The (11-20) surface plane of Ge4S2SeTe (R3m) (t_film = 7.8 Å) was studied in DFT (r2SCAN), where its IP equals 5.14 eV.
A two-dimensional structure of hafnium tungstate (HfW2O8) (P-3m1) (1-layer) was studied in DFT (LDA), where its IP equals 8.92 eV.
Within r2SCAN+D3(BJ), the (110) surface plane of YTaN2O (Pmc21) (t_film = 9.4 Å) is found to have an IP of 5.99 eV.
Within DFT (r2SCAN), a sheet of As2Te3 is found to have an IP of 5.01 eV.
The (010) surface plane of tin sesquiselenide (Sn2Se3) (Pnma) (t_film = 6.0 Å) was studied in DFT (LDA) (remark: doubtful: the cells may differ in a second way, such as a distortion that only some of them made, so their differences needn't come from the stated change), where its IP equals 5.85 eV.
Within hybrid DFT (HSE06), the (100) surface of Sr2MgSb2 (Cmc21) (9.5 Å film) is found to have an IP of 3.94 eV.
Within BLYP, the (010) surface plane of beryllium mercury telluride (BeHg5Te6) (Cm) (t_film = 20.2 Å) is found to have an IP of 4.64 eV.
A two-dimensional structure of copper chromium selenide (Cu2CrSe4) was studied in DFT (PBEsol), where its IP equals 4.88 eV.